Simulation summary

formula, space group, case, method, remark, result
Sn4Ge2STe5, No. 156, "Ge(Te)[0] (site 1 of 5), 36-atom simulation cell, with respect to the elemental phases", r2SCAN+SOC, doubtful: it includes the strain energy of another functional's geometry, E_form 1.05 eV
HfTaNbN3, No. 156, "Va(Hf)[0] (site 2 of 2), 48-atom supercell", GGA-PBEsol, -, mean density of states in a window of roughly ±0.4 eV centred on E_F 0.259 states/eV per atom
LaAg4Sn, No. 216, "Sn(Ag)[0], 24-atom simulation cell, with respect to the elemental phases", AM05, doubtful: it includes the strain energy of another functional's geometry, E_form 0.17 eV
ordered Cd0.8Zn0.2Se0.2Te0.8(010) surface, No. 8, 8.9 Å thin film, HSE06, -, electron affinity 3.62 eV